Q: What does r²SCAN give for Ba2AuAl2 (space group C2/c)?
A: The g(EF) is 0.59 per eV per atom.

Q: What does r²SCAN+rVV10 give for Na₂MnScTe₄ (space group P2/m, no. 10)?
A: The size of the spin moment per manganese atom with spin-orbit interaction included is 4.20 μ_B and the total spin moment (SOC included) is 4.10 μB per formula unit.

Task: estimate the r²SCAN+SOC result for strontium nitrate (Sr(NO₃)₂) (space group Fdd2, no. 43).
Answer: VB spin splitting 6 meV and conduction-band spin splitting Δc 1 meV

Q: What does r²SCAN give for Hf3Ru2Au (space group P4/mmm)?
A: The CIELAB lightness L* is 75, the a* is -1, the color parameter b* is 8 and the CIELAB chroma C* is 8.

Q: What does r²SCAN+rVV10 shifted to the HSE06 gap give for C₂₈H₃₂O₄S₂ (space group P1̄, no. 2)?
A: The long-wavelength refractive index is 1.97, the optical permittivity ε_opt is 3.88, the index of refraction at 589 nm is 1.87, the static electronic birefringence is 0.729, the birefringence value (Δn) at λ = 589 nm is 0.530 and the optical absorption edge at 1 μm⁻¹ (direct transitions only) is 1.90 eV.

Q: What does r²SCAN give for BaSn₄ (space group Cmcm, no. 63)?
A: The bulk modulus is 42 GPa.

Q: What does r²SCAN give for Ni₈Ge₂Si (space group C2/m, no. 12)?
A: The Im ε_inter at ħω = 0.5 eV is 74, the Im ε_inter at ħω = 0.75 eV is 47, the Im ε_inter at ħω = 1 eV is 39, the Im ε_inter at ħω = 1.25 eV is 28, the Im ε_inter at ħω = 1.5 eV is 22 and the Im ε_inter at ħω = 2 eV is 15.

Q: What does r²SCAN give for Au₆Zn₂Ge (space group C2/m, no. 12)?
A: The real dielectric function ε1(633 nm) is -19 and the imaginary permittivity ε″ at 633 nm is 15.

Q: What does r²SCAN give for WPd₅Au₄ (space group P4/mmm, no. 123)?
A: The average Bader volume of W is 14.2 Å^3, the average Bader volume of Pd is 15.2 Å^3 and the average Bader volume of Au is 17.3 Å^3.

Q: What does r²SCAN+rVV10 give for C₂₉H₂₉NO₈S₂ (space group P1, no. 1)?
A: The rigidity modulus is 3.5 GPa, the elastic modulus (E) is 9.5 GPa, the ν is 0.37, the calculated density is 1.44 g/cm³, the bulk modulus (K) is 12.0 GPa and the A^U is 3.9.

Task: estimate the r²SCAN result for HfNi₇As₂ (space group I4/mmm, no. 139).
Answer: resistivity × MFP, worst axis 25.9 ×10⁻¹⁶ Ω m² and current spin polarisation P 3 %

Q: What does r²SCAN shifted to the HSE06 gap give for gallium arsenate (GaAsO₄) (space group I4̄, no. 82)?
A: The no(589 nm) is 1.62 and the real part of the refractive index for E ∥ c at 589 nm is 1.60.